DFT results

At the rev-vdW-DF2 level, Co_Te in free-standing monolayer 2H-MoTe2 (remark: such values missed their lab check) shows a transition level above valence band (+1/0) of -0.05 eV, a transition level below conduction band (+1/0) of 1.16 eV, a transition level relative to the vacuum level (+1/0) of -5.13 eV, a transition level above valence band (0/-1) of 1.00 eV, a transition level below conduction band (0/-1) of 0.11 eV and a transition level relative to the vacuum level (0/-1) of -4.08 eV.

At the HSE06 + a hydrogenic model with r2SCAN's band mass level, a Hf atom occupying an Al lattice site (Hf_Al) in ordered In0.75Al0.25As (space group P-43m) (ordered alloy) (remark: spin-orbit coupling matters here, and is left out; less sure for a partly filled d or f shell; this method missed its lab check) shows a transition level above valence band (+1/0) of 1.04 eV and a transition level below conduction band (+1/0) of 0.00 eV.

At the DD-r2SCAN level, the O–Zn complex (O_i–Zn_Si) in Si (lowest-energy configuration for each charge state) shows a transition level above valence band (0/-1) of 0.84 eV, a pressure coefficient of the transition level's height above the valence band (0/-1) of 39 meV/GPa and a pressure coefficient of the transition level's depth below the conduction band (0/-1) of -56 meV/GPa.

According to DFT-HSE06, interstitial Au (Au_i) in bixbyite Y2O3 (remark: a lower state may be missing; spin-orbit coupling matters here, and is left out; the carriers may be the host's own; less sure for a partly filled d or f shell; a charge may not be stable; the host's gap may be too narrow; this method missed its lab check) has a transition level above valence band (+4/+3) of 0.09 eV and a transition level below conduction band (+4/+3) of 5.56 eV.

At the rev-vdW-DF2 level, the Ge-adatom defect on free-standing monolayer GeSe in the puckered phase (remark: such values missed their lab check) shows a transition level above valence band (+2/+1) of -0.04 eV, a transition level below conduction band (+2/+1) of 1.23 eV and a transition level relative to the vacuum level (+2/+1) of -4.76 eV.

At the DFT-HSE06 level, Bi adatom defect on a suspended 1T-SnSe2 monolayer (remark: the defect holds the carrier little better than the perfect sheet does; such values missed their lab check) shows a transition level above valence band (+2/+1) of -0.03 eV, a transition level below conduction band (+2/+1) of 1.56 eV and a transition level relative to the vacuum level (+2/+1) of -6.61 eV.

At the HSE06 + a hydrogenic model with r2SCAN's band mass level, S on N's site in YAl3N4 (space group Cm) (an ordered alloy, on the 2a site with 4 Al neighbours at a mean 2.02 Å) (remark: the host's gap may be too narrow; this method missed its lab check) shows a transition level above valence band (+1/0) of 3.70 eV and a transition level below conduction band (+1/0) of 0.04 eV.

According to DFT-HSE06, the Li–Cl complex (Li_Ga–Cl_O) in monoclinic Ga2O3 (lowest-energy configuration for each charge state) (remark: not checked against measurements) has a transition level above valence band (+1/0) of 1.04 eV, a pressure coefficient of the transition level's height above the valence band (+1/0) of -11 meV/GPa and a pressure coefficient of the transition level's depth below the conduction band (+1/0) of 57 meV/GPa.

According to DFT-r2SCAN, a Ni atom occupying a Si lattice site (Ni_Si) in zinc blende SiC (lowest-energy configuration for each charge state) (remark: not checked against measurements) has a transition level above valence band (+1/0) of 0.41 eV, a pressure coefficient of the transition level's height above the valence band (+1/0) of 5 meV/GPa and a pressure coefficient of the transition level's depth below the conduction band (+1/0) of -8 meV/GPa.

According to r2SCAN+rVV10 + spin-orbit coupling, F adatom defect on a suspended 1T-SnS2 monolayer (remark: the same atoms are lower as another defect; such values missed their lab check) has a transition level above valence band (+1/-1) of 1.05 eV, a transition level below conduction band (+1/-1) of 0.90 eV and a transition level relative to the vacuum level (+1/-1) of -6.06 eV.

At the DD-RSH-CAM level, N on O's site in ceria (CeO2) (space group Fm-3m) (remark: r2SCAN misplaces the host's 4f levels; an unsure finite-size correction; this method missed its lab check) shows a transition level above valence band (+5/+4) of 1.79 eV and a transition level below conduction band (+5/+4) of 3.34 eV.

According to DFT-HSE06, a Ru atom occupying a Zn lattice site (Ru_Zn) in ZnO (lowest-energy configuration for each charge state) (remark: not checked against measurements) has a transition level above valence band (+1/0) of 2.23 eV, a pressure coefficient of the transition level's height above the valence band (+1/0) of -10 meV/GPa and a pressure coefficient of the transition level's depth below the conduction band (+1/0) of 26 meV/GPa.

According to DD-RSH-CAM, interstitial Ru (Ru_i) in α-As2Te3 (remark: a lower state may be missing; spin-orbit coupling matters here, and is left out; less sure for a partly filled d or f shell; this method missed its lab check) has a transition level above valence band (+2/0) of 0.34 eV and a transition level below conduction band (+2/0) of 0.26 eV.

At the HISS level, Zr on Si's site in β-Si3N4 (space group P63/m) (net spin 0 μB at charge 0 and 1 μB at charge -1) (remark: this method missed its lab check) shows a transition level above valence band (0/-1) of 5.02 eV and a transition level below conduction band (0/-1) of 1.60 eV.

According to DFT-HSE06, interstitial Co (Co_i) in rutile (TiO2) (remark: a lower state may be missing; less sure for a partly filled d or f shell; the host's gap is unsure; this method missed its lab check) has a transition level above valence band (+4/+3) of 0.68 eV, a transition level below conduction band (+4/+3) of 2.73 eV, a transition level above valence band (+3/+2) of 2.10 eV, a transition level below conduction band (+3/+2) of 1.31 eV, a transition level above valence band (+2/+1) of 3.10 eV and a transition level below conduction band (+2/+1) of 0.31 eV.

According to DD-RSH-CAM, a Ti atom occupying an Al lattice site (Ti_Al) in yttrium aluminum garnet (Y3Al5O12) (Wyckoff 16a site, 6-fold coordinated by O, mean neighbour distance 1.92 Å) (remark: less sure for a partly filled d or f shell; the host's gap may be too wide; this method missed its lab check) has a transition level above valence band (+1/0) of 4.97 eV and a transition level below conduction band (+1/0) of 3.12 eV.